First-principles data

Task: estimate the r2SCAN+rVV10 result for AgZn2InTe4 (space group I-42m, tetragonal).
Answer: LTC in the direction of easiest heat flow at room temperature from the phonon Boltzmann equation at the r2SCAN level 3.79 W m-1 K-1

Task: estimate the r2SCAN+rVV10 result for Sn(SO4)2 (space group C2/c).
Answer: LTC in the direction of easiest heat flow at room temperature from the phonon Boltzmann equation at the r2SCAN level 2.69 W m-1 K-1

Q: What does r²SCAN give for CaLa2PtO6 (space group P21/c, monoclinic)?
A: The LTC in the direction of easiest heat flow at room temperature from the phonon Boltzmann equation at the r2SCAN level is 3.53 W m-1 K-1.

Q: What does r²SCAN give for CuHgSI (space group Pna21, orthorhombic)?
A: The LTC in the direction of easiest heat flow at room temperature from the phonon Boltzmann equation at the r2SCAN level is 0.43 W m-1 K-1.

Task: estimate the r²SCAN result for CsTbTe4 (space group P4/nbm, tetragonal).
Answer: LTC in the direction of easiest heat flow at room temperature from the phonon Boltzmann equation at the r2SCAN level 1.24 W m-1 K-1

Task: estimate the r²SCAN result for Ba3As2P (space group P-62m).
Answer: LTC in the direction of easiest heat flow at room temperature from the phonon Boltzmann equation at the r2SCAN level 2.42 W m-1 K-1

Task: estimate the r2SCAN+rVV10 result for BiInSe3 (space group R3m, rhombohedral).
Answer: LTC in the direction of easiest heat flow at room temperature from the phonon Boltzmann equation at the r2SCAN level 1.22 W m-1 K-1

Task: estimate the r²SCAN result for Ca4PdO6 (space group R-3c, rhombohedral).
Answer: LTC in the direction of easiest heat flow at room temperature from the phonon Boltzmann equation at the r2SCAN level 5.44 W m-1 K-1